Compound  Symmetry  System  Theory  Remark  Result
RuCoNiAl3  P3m1  -  DFT-r2SCAN  -  phonon-limited basal-plane resistivity at 300 K 8.794 μΩ·cm; phonon-induced electrical resistivity in the c direction at 300 K 7.994 μΩ·cm; electron-phonon interaction constant lambda 0.164; electronic mean free path at T = 300 K 27.67 nm
ordered HgS0.5Se0.25Te0.25  Cm  -  DFT-PBEsol  -  compression modulus 48 GPa
Nb2Si3C5  R3m  -  DFT-PBEsol  -  ΔEf -0.01 eV per atom
PdAgO2  Pmmm  biaxially strained by -1% in the (001) plane  LAK  -  volume per atom 14.3 Å^3/atom
Ta2CuCS2  P3m1  -  DFT-PBEsol  -  compression modulus 179 GPa
Nb2V2CN3  P2/m  -  SevenNet-0 (machine-learned potential)  -  Hill shear modulus 46.90 GPa; modulus of elasticity (Hill average) 133.4 GPa; νH 0.422; polycrystalline longitudinal sound velocity 6.992 km/s; transverse wave speed cT in a polycrystalline solid 2.567 km/s; θD from the mean sound velocity 403.2 K
ordered Ta1.5Nb0.5Rh2In  Amm2  biaxially strained by +1.6% in the (010) plane  DFT-r2SCAN  -  N(E) within ~0.2 eV of EF 0.678 states/eV per atom; energy relative to the unstrained structure 6.765 meV atom⁻¹; mean in-plane stress (negative in compression) 3.938 GPa
BaMgPt2Al  I-4m2  -  TM  -  ΔEf -0.68 eV per atom
ordered ZnS0.25Te0.75  P3m1  -  DFT-r2SCAN  -  unit cell dimension a 4.199 angstrom; length of lattice vector c 13.77 angstrom; calculated density 5.342 g/cm3; avg. NN distance rNN 2.527 angstrom
CsAuSe  Cmcm  -  GW (G0W0@PBE)  -  theoretical band gap Eg 2.89 eV
SrTiNb2O8  C2/m  fixed SrGeNb2O8 cell  HSE12s  -  theoretical smallest valence-to-conduction band gap at the same k-point 5.017 eV
InGaP2  Cmmm  -  DFT (LDA)  -  volume per atom 23.5 Å^3/atom
NaH3N3C3O3Cl  R3m  -2.25% biaxial strain in the (0001) plane, other dimensions held  DFT (LDA)  -  theoretical smallest valence-to-conduction band gap at the same k-point 4.928 eV
NaLiTeO4  I-4  +0.8% uniaxial strain along [110]  DFT-HSE06  -  theoretical smallest valence-to-conduction band gap at the same k-point 5.032 eV; energy relative to the unstrained structure 0.077 meV atom⁻¹; uniaxial stress σ (positive in tension) 0.192 GPa
In3Ga2AlSb6  P3m1  -  DFT-r2SCAN  without LO-TO splitting  highest-frequency Γ mode without LO–TO splitting 313 cm⁻¹
Mg2Cd3HgS6  P3m1  -  DFT-r2SCAN  -  ΔEf -1.00 eV per atom